{"compound": "B2 ThTe(110) surface", "system": "top layer ThTe, then ThTe", "method": "r2SCAN+rVV10", "isotropic surface stress f (tensile positive) [N/m]": 1.2}